{"compound": "short-circuited TiN(111)/Pca2_1-ZrO2(001)/TiN(111) heterostructure with each electrode terminated by its Ti plane", "system": "8 cation planes thick, rock-salt TiN strained to fit the film, abrupt single-domain model, polarization counted from cubic fluorite, with 1/2 F added for each outermost cation at its top interface", "method": "RPBE on r2SCAN+rVV10 geometries", "remark": "not checked against measurements", "energy per unit area for upward polarization relative to downward [J/m^2]": -0.22}
{"compound": "polar o-phase (Pca21) Hf0.5Zr0.5O2 (001) layer between two grounded Si-terminated CoSi2 (001) contacts", "system": "8 cation planes thick, ordered alloy, fluorite-type CoSi2 strained to fit the film, abrupt single-domain model, polarization counted from cubic fluorite, with 1/2 O removed and 1/2 N added for each outermost cation at its top interface", "method": "PBEsol with a finer k-mesh on r2SCAN+rVV10 geometries", "remark": "not checked against measurements; the electrode is strained by up to 5.1%", "energy per unit area for upward polarization relative to downward [J/m^2]": 0.15}
{"compound": "(001)-oriented polar orthorhombic HfO2 (space group Pca2_1) between short-circuited (110)-oriented tungsten electrodes", "system": "8 cation planes thick, bcc W strained to fit the film, abrupt single-domain model, polarization counted from cubic fluorite, with 1/2 H added for each outermost cation at its top interface", "method": "PBEsol with a finer k-mesh on r2SCAN+rVV10 geometries", "remark": "not checked against measurements", "energy per unit area for upward polarization relative to downward [J/m^2]": -0.12}
{"compound": "short-circuited TiN(111)/Pca2_1-Hf0.5Zr0.5O2(001)/TiN(111) heterostructure with each electrode terminated by its N plane", "system": "8 cation planes thick, ordered alloy, rock-salt TiN strained to fit the film, abrupt single-domain model, polarization counted from cubic fluorite, with 1 O added for each outermost cation at its top interface", "method": "spin-polarized r2SCAN+rVV10 on geometries relaxed without spin", "remark": "not checked against measurements; an electrode reconstructed", "energy per unit area for upward polarization relative to downward [J/m^2]": -0.11}